Within DFT-HSE06, a (100) slab of β-RbCrCl₃ (#12) (18.0 Å thick film) (remark: not the ground state) is found to have an electron affinity of 2.06 eV.
The (11-20) surface of Mg2SeTe (R3m) (6.6 Å film) was studied in TASK, where its ionization energy equals 5.96 eV.